HISS gives WN [P63/mmc] (remark: doubtful: it includes the strain energy of another functional's geometry) an energy per atom referenced to the Cm structure of 224.9 meV atom⁻¹.